{"compound": "gaseous MoF4Cl2", "system": "name: dichlorotetrafluoromolybdenum", "method": "binary-encounter-Bethe (BEB) theory on Hartree-Fock orbitals with an ωB97M-V threshold", "remark": "not checked against measurements; Hartree-Fock's electronic state may differ from DFT's", "total electron-impact ionization cross section at the peak [Å²]": 12.4, "electron energy at the ionization cross section maximum [eV]": 98}
{"compound": "orthorhombic iridium monosilicide", "system": "r2SCAN structure, axes b < a < c", "method": "PBEsol + Boltzmann transport with a constant mean free path", "remark": "not checked against measurements; the lattice has imaginary phonons at 295 K in one or more functionals", "transverse Lorentz-force magnetoresistance Δρ/ρ (mean over three axes, B × MFP = 100 T nm) [%]": 1.2, "transverse Lorentz-force magnetoresistance Δρ/ρ (mean over three axes, B × MFP = 1000 T nm) [%]": 31, "orbital magnetoresistance with field parallel to current (average of three axes, B times mean free path = 100 T nm) [%]": 0.42, "orbital magnetoresistance with field parallel to current (average of three axes, B times mean free path = 1000 T nm) [%]": 10}
{"compound": "wurtzite AlN co-doped with Ca (16.7% of cation sites) and Ti (16.7% of cation sites)", "system": "(0001) film at -3% biaxial strain, one quasi-random Al32Ca8Ti8N48 cell, single domain", "method": "r²SCAN+rVV10", "remark": "not checked against measurements", "piezoelectric tensor element e33 [C/m²]": 0.95, "piezoelectric tensor element e31 [C/m²]": -0.73, "piezoelectric tensor element e15 [C/m²]": -0.51, "clamped-film piezoelectric coefficient e31,f [C/m²]": -1.12}
{"compound": "the reaction CoCp(CO)* → Co(Cp)* + CO* on Co/Si-terminated CoSi2(110)", "method": "harmonic transition-state theory on rev-vdW-DF2", "remark": "this method missed its lab check on barriers", "log10 of the forward rate constant in s⁻¹ at 200 °C": 6.3, "log10 of the forward rate constant in s⁻¹ at 300 °C": 7.4, "log10 of the forward rate constant in s⁻¹ at 400 °C": 8.2, "log10 of the reverse rate constant in s⁻¹ at 300 °C, per site at unit coverages": 3.1}
{"compound": "the aqueous cleavage of the Al-O bond of Al(OH)2(H2O)-OAl(OH)2(H2O) (a cluster model of Al2O3) by H3PO4", "system": "3 further explicit waters, etchant at 1 mol/L, an alternative to the lowest path found, a path on which the metal first binds the new group", "method": "r²SCAN-D4/SMD//B3LYP-D4", "remark": "this method missed its lab check; the metal has fewer neighbors than in many solids, so may react far more easily than its film; the metal may hold too few waters; ωB97M-V's barriers on metals are below measured ones; forms with a further bridge, which can be much lower, were left out", "ΔG‡(25 °C, largest rise from reactants or any earlier minimum) [kJ mol⁻¹]": 47.8}
{"compound": "amorphous Si3N4 with 4.3 NH2 and 4.3 NH per nm²", "system": "reaction Mo(C6H6)2 → Mo(C6H6)* + C6H6 at a full inhibitor layer of acetic acid (bound by AcOH + NH2* → C2H3O2* + NH3; 4.3 per nm²), 1.16 nm² cell, gas at 10 Pa", "method": "transition-state theory on rev-vdW-DF2//r²SCAN+rVV10", "remark": "not checked against measurements; from a constrained structure, not a true saddle; its edge-sharing tetrahedra may be unusually reactive; one patch of a glass that a learned potential made; the slab has a lower form; the true top may be higher; with estimated vibrations", "Arrhenius activation energy for reaction from the adsorbed state (250 °C) [eV]": 1.33, "log10 of the forward rate constant from the adsorbed state (s⁻¹) at 250 °C": -0.6}
{"compound": "amorphous Ga2O3", "system": "O atom (bonded to 3 Ga; 3.17 Å from the defect) at an O vacancy holding one H (charge -1; as H on metal; the missing O was bonded to 3 Ga; nearest metals Ga at 1.7 Å, Ga at 1.9 Å, Ga at 2.3 Å, Ga at 3.4 Å and Ga at 3.6 Å)", "method": "HSE06 on r²SCAN geometries", "remark": "such values missed their lab check; a learned potential made the glass; metals trap two of the electrons, and in HSE06 such forms are almost never as stable as charge +1", "electric quadrupole coupling constant C_Q of the O-17 nucleus [MHz]": 5.68}
{"compound": "uncovered (0001) face of ruthenium", "system": "C atom (bonded to 3 H and C; one of 3 alike) of intact adsorbed (2,4-dimethylpentadienyl)(ethylcyclopentadienyl)ruthenium, coverage 0.99 per nm²", "method": "PBEsol ΔSCF on r²SCAN+rVV10 geometries", "remark": "its lab check passed, but had no case like this; partly dissociated, with a bond stretched by over 18%", "C 1s core-level binding energy (CLBE, Fermi-level reference, aligned to one measured peak) [eV]": 284.98}
{"compound": "gas-phase reaction SnCl2(NH3) → SnCl2 + NH3", "method": "a collision-limit estimate on CCSD(T)//PBE0-D3(BJ)", "remark": "not checked against measurements", "common logarithm of an upper bound on the high-pressure-limit rate constant in s⁻¹ at 200 °C": 7.5, "common logarithm of an upper bound on the high-pressure-limit rate constant in s⁻¹ at 300 °C": 9.1, "common logarithm of an upper bound on the high-pressure-limit rate constant in s⁻¹ at 400 °C": 10.2}
{"compound": "InGaZnO4 (R3m) with Al on 4% of the Zn sites (4.9×10²⁰ cm⁻³)", "system": "crystal with Ga and Zn in separate layers, periodic array of neutral dopants, at the undoped r2SCAN lattice, no spin-orbit coupling", "method": "r2SCAN", "remark": "not checked against measurements", "free-electron-to-donor ratio n/ND": 1}
{"compound": "Si(111) with every top Si atom bearing a single F", "system": "etch step (*Si)3SiF + H(g) → (*Si)2SiHF + *Si• (H• breaking the Si-Si back bond), 1.15 nm² cell", "method": "transition-state theory on r²SCAN+rVV10", "remark": "this method missed its lab check on barriers; semilocal DFT tends to lower or remove radicals' barriers; the saddle may be that of another motion", "log10(rate/s⁻¹) per free site, from the gas at 1 Torr and 25 °C": 5.5, "log10(rate/s⁻¹) per free site, from the gas at 1 Torr and 250 °C": 5.4, "log10(rate/s⁻¹) per free site, from the gas at 1 Torr and 600 °C": 5.4}
{"compound": "aluminium nitride", "system": "substitutional beryllium on the aluminum site (BeAl), charge -1, no free-carrier scattering, 1e20 defects/cm³, averaged over directions", "method": "HSE06 (partly with r²SCAN force constants) + T-matrix and Boltzmann transport", "remark": "the same calculation in r2SCAN missed its lab check on dopants that give free carriers", "lattice thermal conductivity κL at 300 K in the mass-only approximation for defect scattering [W/m-K]": 288}